DFT (r2SCAN) run on SrW3 (Pm-3n) finished: net magnetization = 0.0 μB/atom
DFT (r2SCAN) run on tetragonal Zr3CoZn (I4mm) finished: net magnetization = 0.3 μB/atom